GFN1-xTB (tight binding) run on Al2 As3 Ga2 P1 (Fmm2), (001) plane strained biaxially by -0.75% finished: V/N = 22 Å³/atom
PET-OMAD-S+D3(BJ) (machine-learned potential) run on Ga1 In1 S2 Te1 (Cmc2_1) finished: formation enthalpy = -0.6 eV per atom
DFT (r2SCAN) run on Al4 As3 P1 (R3m), (0001) plane strained biaxially by +1% finished: V/N = 23 Å³/atom
hybrid DFT (HSE06) run on As1 Ga4 P1 Sb2 (Amm2) finished: calculated band gap = 0.7 eV
SevenNet-l3i5 (machine-learned potential) run on Ba1 Cl6 Rh1 (R-3m) finished: formation enthalpy = -1.3 eV per atom
DFT-PBEsol run on Al4 Cu1 Ir1 (I422) finished: DOS near EF (about ±0.2 eV) = 0.370 states/eV per atom, orientationally averaged unscreened plasma frequency = 5.681 eV, ħω_p,ab = 6.044 eV, ħω_p,c = 4.874 eV, direction-averaged ρλ = 11.52 10⁻¹⁶ Ω m², in-plane ρλ product = 10.15 10⁻¹⁶ Ω m²
SevenNet-0 (machine-learned potential) run on Ir1 Ru1 Si2 Zr1 (I-4m2) finished: lowest q = 0 optical phonon frequency ν_opt (minus sign if imaginary) = 69.28 cm^-1
DFT (LDA) run on Re3 Ta1 Ti2 (P3m1) (remark: doubtful: it includes the strain energy of another functional's geometry) finished: formation enthalpy = -0.3 eV per atom